According to PBEsol, HfZrS₃ (space group C2/m) has an electronic density of states near the Fermi level (within about 0.2 eV) of 0.426 states/eV per atom.

At the PBEsol level, Zr2Si (space group I4/mcm) (-0.75% uniaxial strain along [001]) shows an electronic density of states near the Fermi level (within about 0.2 eV) of 0.520 states/eV per atom, an energy difference ΔE with respect to the unstrained lattice of 0.702 meV atom⁻¹ and a uniaxial stress σ (positive in tension) of -1.605 GPa.

At the rMS-RPBEl level, La₂Pd₃CuAl₄ (space group P4̄m2) (remark: doubtful) shows an electronic density of states near the Fermi level (within about 0.2 eV) of 0.693 states/eV per atom.

According to HSE06, BaPbCoGe₂ (space group I4mm) (on the lattice of BaPbRhGe2) has an electronic density of states near the Fermi level (within about 0.2 eV) of 0.375 states/eV per atom.

According to LDA, Ti₄MoGeSi₂ (space group Imm2) (+1.2% biaxial strain in the (001) plane) has an electronic density of states near the Fermi level (within about 0.2 eV) of 0.635 states/eV per atom.

According to LDA (VWN), Cu₅PdNi₂ (space group I4/mmm) has an electronic density of states near the Fermi level (within about 0.2 eV) of 0.699 states/eV per atom.

At the SOGGA11 level, Mg5Sc3 (space group I4/mmm) shows an electronic density of states near the Fermi level (within about 0.2 eV) of 0.947 states/eV per atom.

According to TM, Hf₄TiAl₃ (space group Fmmm) (+4.5% biaxial strain in the (001) plane) has an electronic density of states near the Fermi level (within about 0.2 eV) of 1.005 states/eV per atom.

According to HSE06, Pd4NiCuGa2 (space group P4/mmm) has an electronic density of states near the Fermi level (within about 0.2 eV) of 0.300 states/eV per atom.

At the optPBE-vdW level, Ir₅Au (space group P4/mmm) shows an electronic density of states near the Fermi level (within about 0.2 eV) of 1.020 states/eV per atom, an isotropic shear modulus μ (Hill approximation) of 127.6 GPa, a modulus of elasticity (Hill average) of 331.5 GPa, an elastic constant C11 of 513.8 GPa, an elastic constant C12 of 153.7 GPa and an elastic constant C13 of 193.9 GPa.

At the PBEsol level, Sc₆CoNi (space group Pmmm) (+2.4% uniaxial strain along [010]) shows an electronic density of states near the Fermi level (within about 0.2 eV) of 1.460 states/eV per atom, a spin polarisation in the vicinity of the Fermi level of -0.03 %, a maximum site-projected spin moment of 0.246 μB, an energy difference ΔE with respect to the unstrained lattice of 2.837 meV atom⁻¹ and a uniaxial stress σ (positive in tension) of 2.024 GPa.

At the PBEsol level, CoCu₂ (space group P3̄m1) (+3% biaxial strain in the (0001) plane, other dimensions held) shows an electronic density of states near the Fermi level (within about 0.2 eV) of 0.828 states/eV per atom, a mean magnitude of the group velocity on the Fermi surface of 3.789 10⁵ m/s, a spin polarisation in the vicinity of the Fermi level of -58.95 %, a maximum site-projected spin moment of 1.594 μB, a magnetocrystalline anisotropy K per atom (K > 0 for an easy axis) of 0.020 meV atom⁻¹ and a magnetocrystalline anisotropy energy density (positive for an easy axis) of 0.274 MJ/m³.

At the PBEsol level, Cd₃Cu₂O₅ (space group Immm) (on the lattice of Ca3Cu2O5) shows an electronic density of states near the Fermi level (within about 0.2 eV) of 0.256 states/eV per atom.

According to SG4, Ca₄Pd₃PtZn₂ (space group C2) has an electronic density of states near the Fermi level (within about 0.2 eV) of 0.403 states/eV per atom.

According to HSE06, Cu₄Si (space group I4/m) (-0.5% uniaxial strain along [110]) has an electronic density of states near the Fermi level (within about 0.2 eV) of 0.179 states/eV per atom.

According to rev-vdW-DF2, Ag2O (space group R-3m) has an electronic density of states near the Fermi level (within about 0.2 eV) of 0.729 states/eV per atom.

At the WC level, Y₃CoZn₂ (space group P4/mmm) (at 1 GPa) (remark: doubtful: the average over energy may be far from the value at the Fermi level itself, and can even change the other way) shows an electronic density of states near the Fermi level (within about 0.2 eV) of 0.763 states/eV per atom.

At the MS-PBEl level, CrB-type YGe shows an electronic density of states near the Fermi level (within about 0.2 eV) of 0.479 states/eV per atom and a mean magnitude of the group velocity on the Fermi surface of 4.805 10⁵ m/s.

According to HSE06, MnNiGa (space group P6₃/mmc) has an electronic density of states near the Fermi level (within about 0.2 eV) of 0.270 states/eV per atom, a spin polarisation in the vicinity of the Fermi level of -14.69 % and a maximum site-projected spin moment of 4.013 μB.

According to PBEsol, GeSi₄C (space group Imm2) (+1.6% uniaxial strain along [010]) has an electronic density of states near the Fermi level (within about 0.2 eV) of 0.044 states/eV per atom, an energy difference ΔE with respect to the unstrained lattice of 2.539 meV atom⁻¹ and a uniaxial stress σ (positive in tension) of 3.073 GPa.

According to PBEsol, Ti₄RuCo₄Ni (space group P4/mmm) (+0.75% biaxial strain in the (001) plane) has an electronic density of states near the Fermi level (within about 0.2 eV) of 0.962 states/eV per atom, an energy difference ΔE with respect to the unstrained lattice of 1.413 meV atom⁻¹ and a mean in-plane stress σ_∥ (positive = tensile) of 3.003 GPa.

According to BLYP, Ti₃Mo₂Cu (space group P3̄m1) (on the lattice of Ti3Ni2Cu) has an electronic density of states near the Fermi level (within about 0.2 eV) of 0.851 states/eV per atom.

According to optB88-vdW, PdSe2 (space group P63/mmc) has an electronic density of states near the Fermi level (within about 0.2 eV) of 0.551 states/eV per atom.

At the LDA level, Co₄Pt₃ (space group I4/mmm) shows an electronic density of states near the Fermi level (within about 0.2 eV) of 1.089 states/eV per atom, a spin polarisation in the vicinity of the Fermi level of -45.21 % and a maximum site-projected spin moment of 1.751 μB.

According to r2SCAN, Nb2Co3NiSi4 (space group P-4m2) has an electronic density of states near the Fermi level (within about 0.2 eV) of 0.376 states/eV per atom, a spin polarisation in the vicinity of the Fermi level of -16.28 % and a maximum site-projected spin moment of 0.764 μB.

At the LDA level, CrB-type niobium monoboride (-1% uniaxial strain along [100]) shows an electronic density of states near the Fermi level (within about 0.2 eV) of 0.245 states/eV per atom and a mean magnitude of the group velocity on the Fermi surface of 5.930 10⁵ m/s.

At the r2SCAN level, ScNiZnAl (space group F4̄3m) shows an electronic density of states near the Fermi level (within about 0.2 eV) of 0.451 states/eV per atom, a mean magnitude of the group velocity on the Fermi surface of 4.456 10⁵ m/s, an isotropic shear modulus μ (Hill approximation) of 53.72 GPa, a modulus of elasticity (Hill average) of 140.2 GPa, an elastic constant C11 of 163.0 GPa and an elastic constant C12 of 97.87 GPa.

According to WC, B2 NiTi (space group Pm3̄m) (at 4 GPa) has an electronic density of states near the Fermi level (within about 0.2 eV) of 1.327 states/eV per atom and a mean magnitude of the group velocity on the Fermi surface of 3.547 10⁵ m/s.

At the HSE06 level, Pt3NiGe4 (space group Pm) shows an electronic density of states near the Fermi level (within about 0.2 eV) of 0.243 states/eV per atom.

According to OFR2, AlW4Mo5 (space group P4/mmm) has an electronic density of states near the Fermi level (within about 0.2 eV) of 0.721 states/eV per atom.

At the MS1 level, Ti2V2Si2C (space group Cm) shows an electronic density of states near the Fermi level (within about 0.2 eV) of 0.581 states/eV per atom.

According to PBEsol, Zr₄MoN₄ (space group I4/m) has an electronic density of states near the Fermi level (within about 0.2 eV) of 0.239 states/eV per atom.